First-principles data

With WC, we obtain for ordered Ge$_{0.8125}$Sn$_{0.1875}$ (R3m) (remark: doubtful: it includes the strain energy of another functional's geometry) a heat of formation of 0.04 eV atom⁻¹.
With r2SCAN+D3(BJ), we obtain for In5SbS4Te5 (P3m1) a heat of formation of -0.46 eV atom⁻¹.
Calculations on MnFe$_3$PtNi (Pm) with DFT (LDA) (remark: doubtful: it includes the strain energy of another functional's geometry) yield a heat of formation of 0.07 eV atom⁻¹.
With WC, we obtain for LuZnSbO (P4/nmm) (remark: doubtful: it includes the strain energy of another functional's geometry) a heat of formation of -1.64 eV atom⁻¹.
Calculations on Rh5Cu (P-3m1) with rVV10 yield a heat of formation of 0.02 eV atom⁻¹.
With SevenNet-0+D3(BJ) (machine-learned potential), we obtain for SrCa4MgS6 (C2/m) a heat of formation of -2.17 eV atom⁻¹.
Calculations on ZrGe$_2$ (P6/mmm) with DFT-PBEsol yield a heat of formation of -0.20 eV atom⁻¹.
Calculations on TiAgSi$_2$ (P4/nmm) with DFT-PBEsol yield a heat of formation of -0.33 eV atom⁻¹.